Simulation summary

* orthorhombic Ag2In3Sn in Fmm2: DFT-HSE06 (remark: doubtful) ΔH_mix relative to AgIn2 (I4/mcm) and AgSn2 (I4/mcm) -8.503 meV per atom